When Pb₂HfTiO₆ [Pmm2] (biaxial ε∥ = +1.2%, (100) plane) is calculated with DFT-PBE (remark: doubtful), the electron band mass is 1.27 m_0.

When HfGeSi₂O₈ [Pmmm] is calculated with DFT-PBE, the electron band mass is 0.41 m_0.

When Ga₄P₃As [Amm2] is calculated with DFT-PBE, the electron band mass is 0.33 m_0.

When WMo2S4Se2 [P3m1] (+1.5% uniaxial strain along [1-100]) is calculated with DFT-PBE, the electron band mass is 0.61 m_0.